Formula  Symmetry  System  Functional  Remark  Isotropic component of the aluminum-27 hyperfine interaction [MHz]  ²⁷Al anisotropic hyperfine constant b (A∥ = a + 2b) [MHz]
wurtzite AlN  P63mc  Os on Al's site, charge +2, spin 1/2, about Cs symmetry, nucleus: Al with 4 N at 1.86 to 1.95 Å, 3.24 Å from the atom with the most spin, mean of 2 alike  DFT-HSE06  the isotropic part lacks core polarization  9.24  1.31
sapphire (Al2O3)  -  F_O-N_O associate, charge -1, spin 1/2, about C1 symmetry, nucleus: Al with 5 O at 1.87 to 2.11 Å, with the most spin  DD-PBE0 on HSE06 geometries  this charge is never the stable one; the isotropic part lacks core polarization  1679  36.3